Task: estimate the r2SCAN+rVV10 result for an unsupported 5-cation-layer ZrO2 (101) slab cleaved from the tetragonal P42/nmc phase (indexed using lattice parameters 3.6, 3.6 and 5.2 Å, applied biaxial strain of +3%, nothing adsorbed) (remark: not checked against measurements; it may have no barrier to the lower form; only metastable).
Answer: mean bond length of O bound to 2 cations (at the surface) 2.04 Å, mean Bader charge of O bound to 2 cations (at the surface) -1.28 e, mean bond length of O bound to 3 cations (at the surface) 2.19 Å, mean Bader charge of O bound to 3 cations (at the surface) -1.35 e, mean bond length of O bound to 4 cations (at the surface) 2.23 Å and mean Bader charge of O bound to 4 cations (at the surface) -1.33 e

Q: What does DD-r2SCAN give for a native O interstitial complexed with a W-on-In substitution (O_{i}–W_{In}) in InGaZnO4 (space group P2/m) (ordered cation arrangement, most stable geometry at each charge q) (remark: not checked against measurements)?
A: The relaxation volume (charge +3, Fermi level at the valence band top) is 14.2 Å³, the relaxation volume (charge +3, Fermi level at the conduction band bottom) is 25.3 Å³, the slope of the formation energy with tensile biaxial strain in the (001) plane (charge +3, Fermi level at the valence band top) is 205 meV/% and the slope of the formation energy with tensile strain under uniaxial stress along [100] (charge +3, Fermi level at the valence band top) is -17 meV/%.

Q: What does ωB97X-D3(BJ) give for the transition state of the gas-phase ligand exchange Ru(EtCp)2 + Al(CH3)3 → Ru(EtCp)(CH3) + Al(EtCp)(CH3)2 (singlet path, step 2 of 2)?
A: The Ru-C distance (bond that the reaction breaks) is 2.26 Å, the Ru-C Mayer bond order (bond that the reaction breaks) is 0.62, the Al-C distance (bond that the reaction breaks) is 3.31 Å, the Al-C Mayer bond order (bond that the reaction breaks) is 0.04, the Ru-C distance (bond that the reaction forms) is 2.06 Å and the Ru-C Mayer bond order (bond that the reaction forms) is 1.02.

Q: What does scalar-relativistic r2SCAN give for a two-atom system of uncharged V and Ni in free space (lowest electronic state found, classical scattering, repulsive part of the potential, Ni projectile on a stationary V target, lab-frame energy) (remark: not checked against measurements)?
A: The nuclear stopping cross section (at 215 eV) is 320 eV Å², the nuclear stopping cross section (at 646 eV) is 599 eV Å², the nuclear stopping cross section (at 2152 eV) is 1090 eV Å² and the nuclear stopping cross section (at 6457 eV) is 1710 eV Å².

Q: What does LAK on r2SCAN geometries give for a Zn atom (neighbours O at 1.92, 1.98, 2.03 and 2.05 Å; nearest metal Zn at 2.85 Å; 4.3 Å from the defect) at an O vacancy (charge +1; the missing O was bonded to 2 Ga and 1 Zn; nearest metals Ga at 1.6 Å, Zn at 2.0 Å, Ga at 2.9 Å, Zn at 3.0 Å and Ga at 3.4 Å) in amorphous Ga-Zn oxide (Ga:Zn = 1:5) (remark: a learned potential made the glass; this form is never the stable one in HSE06)?
A: The net s spin on the atom (in its PAW sphere) is 0.002 electrons, the net p spin on the atom (in its PAW sphere) is 0.002 electrons and the net d spin on the atom (in its PAW sphere) is 0.001 electrons.

Q: What does optB88-vdW//r2SCAN+rVV10 give for the reaction Mo(NMe2)4 → C8H23MoN4* + H* (by C-H scission, on the surface's metal atoms; Mo(NMe2)4 = tetrakis(dimethylamido)molybdenum) at a full inhibitor layer of aniline (bound by aniline → C6H6N* + ½ H2; 4.5 per nm²) on clean TiN(100) (1.78 nm² surface unit cell) (remark: not checked against measurements; from a constrained structure, not a true saddle; its electronic state is in doubt; the inhibitors move aside, over an unknown barrier)?
A: The activation barrier (from the adsorbed state) is 4.36 eV.

Task: estimate the r2SCAN+rVV10//rev-vdW-DF2 result for dissociation of adsorbed CH2NH2 into CHNH2* and H* on Si-terminated NiSi2(111) (remark: not checked against measurements).
Answer: reaction energy (each species adsorbed separately) 0.59 eV

Task: estimate the RPBE result for an isolated Mo adatom on Ru(0001) with 25% Si in the top layer (remark: not checked against measurements; the added element's arrangement is assumed).
Answer: hopping diffusion barrier in the easiest direction 0.573 eV